DFT results

PBEsol predicts that AgAlCl₄ in I4̄ has a K0 of 6 GPa.
TM predicts that Ti3Mo3Al2 in Pmm2 (on the lattice of W3Mo3Al2) has a calculated band gap of 0.00 eV.
HSE06 predicts that ordered Ga₀.₇₅Al₀.₂₅N in R3m has an average volume per atom of 11.1 Å³ per atom.
r2SCAN predicts that Cs2PbCl2At2 in I4/mmm (at 6 GPa) (remark: doubtful: two programs disagree under PBEsol) has an average ε∞ of 4.529 and a polarization-averaged long-wavelength refractive index of 2.128.
PBEsol predicts that Mg4La2AlInO2 in I4/mmm has a lowest zone-centre optic mode frequency (negative when imaginary) of -57.79 cm^-1.
r2SCAN+D3(BJ)-ATM predicts that KNaSbH in P3m1 has a formation energy of -0.38 eV/atom.
HSE06 predicts that Cu2InGaS4 in I-42m has a formation energy of -0.69 eV/atom.
r2SCAN predicts that NaTlCdSe2 in C2/m has a lowest zone-centre optic mode frequency (negative when imaginary) of 29.25 cm^-1.
PBEsol predicts that Ti₃MoIn₂ in P4/mmm has an intrinsic resistivity at 300 K of 74.2 μΩ·cm.
PBEsol gives CaBeZn₂O₄ in I4̄2m a K0 of 107 GPa.
PBEsol gives SrGeN₂O₈ in C2/m a calculated band gap of 2.69 eV.
PET-OMat-S (machine-learned potential) gives CaPd₃B in P4mm (applied [001]–[110] shear of +4.5%) (remark: without LO-TO splitting) a highest optical phonon frequency at Γ of 470 cm^-1.